Simulation summary

1. gallium zinc oxide (amorphous, 5 Ga per 1 Zn), Zn atom (bonded to 4 O; 3.48 Å from the defect) at an O vacancy (charge 0; the missing O was bonded to 2 Ga and 1 Zn; nearest metals Ga at 1.3 Å, Zn at 1.8 Å, Ga at 2.4 Å, Ga at 2.9 Å and Zn at 3.5 Å): LAK on r²SCAN geometries (remark: such values missed their lab check; a learned potential made the glass) ⁶⁷Zn NQCC (C_Q) 16.9 MHz
2. polar orthorhombic (Pca21) ZrO2 with La on 6.25% of the cation sites and compensating vacancies on 1.56% of the O sites, (001) film at +1% biaxial strain, one quasi-random Zr30La2O63 cell, lowest unconstrained path found for polarization reversal in 32 formula units: HSE06 on r²SCAN+rVV10 geometries theoretical energy band gap (at the transition state) 4.99 eV
3. tetragonal (P42/nmc) Hf0.5Zr0.5O2 with Ga on 9.38% of the cation sites and P on 9.38% of the cation sites, stress-free, one quasi-random Hf13Zr13Ga3P3O64 cell: r²SCAN+rVV10 (remark: the tetragonal cell is distorted, and is tetragonal only on average) mean Born effective charge on Ga atoms 3.38 e, mean Born effective charge on Hf atoms 5.22 e, mean Born effective charge on Zr atoms 5.31 e, mean Born effective charge on P atoms 4.11 e, mean Born effective charge on O atoms -2.49 e
4. monoclinic ZrO2 (P21/c), Ca on Zr's site next to N on O's site, charge +2, spin 1/2, on the O site with 3 Zr at a mean 2.09 Å, about C1 symmetry, nucleus: O with 1 N at 1.37 Å and 3 Zr at 2.27 to 2.39 Å, 1.37 Å from the atom with the most spin: PBEsol on HSE06 geometries a<sub>iso</sub>(¹⁷O) -5.98 MHz, anisotropic ¹⁷O hyperfine coupling constant b (A∥ = a + 2b) -21.4 MHz, ¹⁷O C<sub>Q</sub> -11.3 MHz, Voronoi atomic spin population ρ 0.121 electrons
5. tetragonal (P42/nmc) Hf0.25Zr0.75O2 with Mg on 6.25% of the cation sites and compensating vacancies on 3.12% of the O sites, stress-free, one quasi-random Zr23Hf7Mg2O62 cell: r²SCAN+rVV10 (remark: not checked against measurements) bulk modulus (Voigt–Reuss–Hill average) 188 GPa, shear modulus (Voigt–Reuss–Hill average) 68 GPa
6. OH-covered monoclinic HfO<sub>2</sub>(-111) (2.3 terminal OH nm⁻², 2.3 bridging OH nm⁻²), band of the bend of OH bonded to two Hf (the lower in wavenumber of 2 such; one mode per cell) at the reacting site before the step O-H* + AlMe3 → O-AlMe2* + CH4, simulation cell of 1.3 nm²: PBEsol (remark: not checked against measurements) out-of-plane IR intensity per cell 25 km/mol
7. TiSi (Pnma), Cu on Si's site: r2SCAN QTAIM atomic charge q(Cu) -1.20 e, local magnetic moment on Cu 0 Bohr magnetons, defect relaxation volume 1.1 Å3, nearest Cu–Si separation 2.29 Å, nearest Cu–Ti separation 2.59 Å
8. zinc blende aluminum phosphide, B<sub>P</sub> center, each chemical potential set to the energy per atom of the pure element: HSE06 (remark: not checked against measurements) E<sub>form</sub> at the VBM (q = +1) 4.49 eV
9. α-cristobalite SiO<sub>2</sub>(101) surface with 4.9 single silanol groups per nm², band of the torsion of OH bonded to Hf (one mode per cell) at the reacting site before the step Hf-O-H* + SiMe3(NMe2) → Hf-O-SiMe3* + HNMe2 (earlier: HfCl4 binds at O-H and loses Cl as HCl, then H2O replaces the grafted group's Cl with OH, releasing HCl (three times)), simulation cell of 1.6 nm²: PBEsol (remark: such values missed their lab check in r2SCAN+rVV10; less sure, as it couples to atoms that were held) ω<sub>harm</sub> 439 cm⁻¹
10. HfO<sub>2</sub> film on the GaN(0001) substrate, Ga atom (bonded to 3 N at 1.99 to 2.00 Å; 0.0 Å from the defect's centre; 0.7 Å into the GaN from the interface at the Ga face (0001) of GaN) at a Ga dangling bond (backed by three N) (charge 0; spin moment 1 μB; 0.7 Å into the GaN from the interface at the Ga face (0001) of GaN) in a stack: r²SCAN ΔSCF on HSE06 geometries (remark: atoms' shifts narrowly missed their lab check; one small model of the interface; the mean of any spin-split line) shift in the gallium 2p core-electron binding energy from its mean inside the pristine GaN -0.21 eV
11. m-ZrO<sub>2</sub>(-111) fluorinated to 18.0 F per nm², reaction ZrI4* → Zr vacancy + ZrI4(g) at a top Zr atom (originally bonded to 6 F; already out on the surface, 6.4 Å from its lattice site), rebuilt surface, 1.33 nm² simulation cell: ωB97M-V//r²SCAN+rVV10 (remark: not checked against measurements; a state may be metastable; includes a rearrangement of the surface; the surface has many rebuilt forms, and lower ones may exist; the surface is metastable, as it has a lower form) desorption energy of the volatile etch product 2.27 eV
12. reaction SiH3CH3* → CH3* + SiH3* on Si-terminated IrSi(011) (axes b < a < c) precovered with 7.6 Si per nm², A = 1.57 nm²: RPBE//rev-vdW-DF2 (remark: the surface itself rearranges; it binds differently on the clean surface) transition-state energy relative to that on the clean surface, both referenced to the gas phase -0.04 eV